formula  space group  system  functional  remark  defect formation energy [eV]
Li3Tl  Fm-3m, #225  neutral interstitial O atom, Li-rich environment, 32 atoms per supercell  GGA-PBEsol  -  -3.4
Al12GaZn3  P4/mmm, #123  neutral Al vacancy defect (site 3 of 5), 32-atom supercell, elemental reference states  PET-OMat-S (machine-learned potential)  -  0.4
Mo4Nb3W  P4/mmm, #123  neutral Mo vacancy defect (14-fold site), 32-atom supercell, elemental reference states  HSE06  doubtful: it includes the strain energy of another functional's geometry  4.2
SeSi3Te3Y8  R-3m, #166  neutral interstitial H atom, 30-atom supercell, elemental reference states  SevenNet-0 (machine-learned potential)  -  -0.9
MgO6WZn2  R3, #146  neutral Zn vacancy defect (3-fold site), 40-atom supercell, elemental reference states  GGA-PBEsol  -  4.9
Ca4SSb2  I-42d, #122  neutral S vacancy defect, 28-atom supercell, elemental reference states  r²SCAN  -  4.8
Pt12Sn3Ti  P4/mmm, #123  neutral Pt vacancy defect (site 4 of 5), 32-atom supercell, elemental reference states  r2SCAN+SOC  doubtful: it includes the strain energy of another functional's geometry  1.2
Ca3LaTe8Y3  R-3m, #166  neutral Ca vacancy defect, 30-atom supercell, elemental reference states  LDA  -  2.2
Ge5Si9C2  Pm  neutral Si-on-Ge antisite (next to 2 Ge and 2 Si), 32-atom cell, from the pure elements  r²SCAN  -  -0.1
ordered CdS0.6Te0.4  Cm, #8  neutral Cd antisite on the Te site (site 1 of 2), 30-atom supercell, elemental reference states  vdW-DF3-opt2  doubtful: it includes the strain energy of another functional's geometry  2.4
LaMgSn6  P4/mmm, #123  neutral Mg antisite on the La site, 32-atom supercell, elemental reference states  GGA-PBEsol  -  2.6
CaMg6ZnO8  P4/mmm  neutral O vacancy (next to 2 Ca, 2 Mg and 2 Zn), 32-atom cell, from the pure elements  MACE-MPA-0+D3(BJ) (machine-learned potential)  -  5.9